DFT results

Within DFT-PBEsol, B substituting for C in C (space group Ia-3) (1 in 32) is found to have a substitution energy of 1.38 eV.

HfSnSiGeO$_8$ (space group I$\bar{4}$m2) was studied in DFT-PBE, where its hole mass (harmonic mean over directions) equals 2.279 m_e.

O substituting for N (site 6 of 8) in Ge3Si3N8 (space group Pm) (1 in 16) was studied in DFT-PBEsol, where its lattice constant a equals 7.837 Å, its lattice constant b equals 3.024 Å, its lattice constant c equals 7.876 Å, its mean distance from the doped site to its 3 nearest neighbours equals 1.849 Å and its change in volume per atom equals 1.473 %.

Within DFT-PBE, the (11-20) surface of PtCoO2 (space group R-3m) (4.3 Å film) is found to have a density of states within about 0.2 eV of the Fermi level of 0.901 states/eV per atom.

A neutral Cd interstitial in CdZn3O4 (space group P-4m2) (32-atom cell, from the pure elements) was studied in DFT-PBE (remark: doubtful), where its defect formation energy equals 3.21 eV.

A neutral Al monovacancy (VAl) in cubic Laves phase CaAl$_2$ (24-atom cell) was studied in DFT-r2SCAN, where its density of states within about 0.4 eV of the Fermi level equals 0.457 states/eV per atom.

A neutral Al-on-In antisite (site 2 of 2) in In2AlGaS6 (space group R3) (30-atom cell) was studied in HSE03, where its computed widest gap near the Fermi level equals 1.798 eV and its computed gap between filled and empty levels equals 1.798 eV.

A neutral Al monovacancy (VAl) in yttrium orthoaluminate (YAlO$_3$) (space group R32) (40-atom cell) was studied in r²SCAN+D3(BJ)-ATM, where its net spin moment of the cell equals 3 μB and its largest spin moment on one atom equals 0.430 μB.

Within DFT-PBEsol, GaAl2InO6 (space group Pm) is found to have a mean distance from Al to its 5 nearest neighbours of 1.913 Å and a mean distance from In to its 5 nearest neighbours of 2.190 Å.

Within DFT-PBEsol, Ta$_2$NbC$_3$ (space group C2/m) is found to have a computed band gap of 0.00 eV.

Within DFT-PBEsol, Ag$_4$B$_3$C (space group P$\bar{6}$m2) (remark: doubtful: the cell and its end members may not have kept one structure) is found to have an energy of mixing from AgB and AgC in the P63/mmc structure of -38.87 meV/atom.

Within DFT-r2SCAN, Sn$_3$Si$_5$ (space group Pm) is found to have an energy of formation of 0.16 eV/atom.

A (010) film of SiCO$_4$ (about 8 Å thick (on the ordered crystal's own axes), with Te for the outermost O) was studied in rVV10, where its electron affinity equals 3.81 eV.

Within DFT-r2SCAN, a sheet of InGaSSe (remark: doubtful) is found to have an electron affinity of 3.86 eV.

Neutral Si on the Cr site (SiCr) in a sheet of chromium silicon telluride (CrSiTe$_3$) (30-atom cell, from the pure elements) was studied in DFT-PBE (remark: doubtful: it includes the strain energy of another functional's geometry), where its defect formation energy equals 0.92 eV.

A neutral Ga interstitial (Ga$_{\mathrm{i}}$) in In$_2$GaAlO$_6$ (space group P$\bar{6}$m2) (30-atom cell, from the pure elements) was studied in DFT-PBE, where its defect formation energy equals 4.43 eV.